crystal & system & method & remark & thermodynamic transition level ε(+2/0) relative to the Si valence band maximum [eV] \\
\hline
interstitial C near the interface of HfO2/SiO2 on Si(001) (model 2) & 0.1 Å into the amorphous SiO2 from interface 3, the second interface of SiO2 with HfO2, bonded to 2 O + 1 Si at charge +2, bonded to 1 Hf + 1 O + 1 Si at charge -1 & r2SCAN & one site in one model; includes a wider rearrangement of the stack; not converged with the cell's size; the same calculation in HSE06 missed its lab check & 0.28 \\